Formula	Symmetry	Theory	Formation energy per atom [eV atom⁻¹]
ScNbSe4	P2/c	SevenNet-l3i5 (machine-learned potential)	-1.0
MgPbSe2	P-3m1	optB88-vdW	-1.0